Computed values

Within r2SCAN+rVV10, Cs3Ga2Sb3 (P-62m) is found to have a magnetization M of 0.0 μ_B/atom.
SnNaRbSbBr (R3m, #160) was studied in HSE06+D3, where its magnetization M equals 0.0 μ_B/atom.
λ-ditantalum pentoxide was studied in HSE06, where its magnetization M equals 0.0 μ_B/atom.
VTeOF$_{7}$ (Cm, #8) was studied in r2SCAN+rVV10, where its magnetization M equals 0.0 μ_B/atom.
Within HSE06, Lu4HfGe2O12 (C2/m) is found to have a magnetization M of 0.0 μ_B/atom.
Within r2SCAN, platinum titanium oxide (PtTiO$_{4}$) (P2$_{1}$/m, #11) is found to have a magnetization M of 0.0 μ_B/atom.
TlCs$_{2}$Sb$_{3}$As$_{4}$ (P2$_{1}$2$_{1}$2$_{1}$, #19) was studied in r2SCAN+rVV10, where its magnetization M equals 0.0 μ_B/atom.
KNa$_{3}$CaFe$_{3}$P$_{4}$O$_{16}$ (Pm, #6) was studied in r2SCAN, where its magnetization M equals 0.1 μ_B/atom.